Calculated properties

## SrSc2NbO6 (R32), at 3 GPa
PBEsol results
density of states at the Fermi level: 0.593 states/eV per atom

## MgScGaO4 (#160)
PBEsol results
hole effective mass (harmonic mean over directions): 1.450 m₀

## Mn3SO6 (#148)
CHGNet 0.3.0 (machine-learned potential) results
remark: not the ground state
mean atomic volume: 11 Å³/atom

## NbFe6Sn6 (#191)
SevenNet-0 (machine-learned potential) results
Voigt–Reuss–Hill shear modulus: 14.19 GPa
E_Hill: 40.84 GPa
c11: 161.8 GPa
c12: 90.90 GPa
c13: 72.59 GPa
c33: 211.4 GPa

## Al7N2P3As2 (Cm)
PBEsol0 results
theoretical smallest direct gap: 2.286 eV

## AuSn2Sb2 (#15)
PET-OMat-S (machine-learned potential) results
mean atomic volume: 26 Å³/atom

## wurtzite CdS (P63mc)
HSE06@PBE results
theoretical Eg: 2.0 eV
experiment: band gap 2.42 eV (wurtzite, at Γ)

## WVS2Se2 (P3m1)
PBE results
magnetic moment per atom: 0.1 μ_B/atom